First-principles data

With PBEsol ΔSCF on r2SCAN+rVV10 geometries, we obtain for a surface Cu atom (bonded to 9 Cu, and to N of the adsorbate; 0.1 Å above the adsorbate-free surface's top heavy atom; one of 3 alike) beside intact adsorbed NO on bare Cu(111) (coverage 1.14 per nm²) a Cu 2p3/2 core-electron binding energy (CEBE) from EF on a scale anchored to one measured line of 932.81 eV and a Cu 2p3/2 BE shift from the substrate signal of 0.00 eV.